Computed values

Crystal	Symmetry	System	Theory	Remark	Result
Ba$_{2}$Bi$_{2}$O$_{2}$Se$_{3}$	C2/m, no. 12	-	DFT-r2SCAN	-	a 14.04 Å; length of lattice vector b 4.202 Å; cell length c 9.917 Å; ρ$_{calc}$ 6.583 g/cm³; mean nearest-neighbour distance 2.488 Å; angle between the a and c axes of the conventional cell 124.0 deg
TlPF4	C2	-	DFT-r2SCAN	doubtful: two programs disagree under PBEsol	a 8.278 Å
CuCd2InSe4	Cm	+1% biaxial strain in the (010) plane	DFT-r2SCAN	-	a 15.83 Å; length of lattice vector b 4.179 Å; cell length c 7.365 Å; ρ$_{calc}$ 5.538 g/cm³; mean nearest-neighbour distance 2.539 Å; shortest Cd nearest-neighbour distance 2.603 Å
Ni$_{2}$CuAl$_{5}$	Pm, no. 6	-	DFT-r2SCAN	-	a 4.399 Å; length of lattice vector b 2.853 Å; cell length c 8.696 Å; ρ$_{calc}$ 4.963 g/cm³; mean nearest-neighbour distance 2.475 Å; angle between the a and c axes of the conventional cell 104.5 deg